Computed values

Pb3SSe2 [C2/m], atomic ordering with C2/m symmetry by HSE12s (remark: doubtful: it includes the strain energy of another functional's geometry) => energy relative to the C2/c ordering -1.168 meV/atom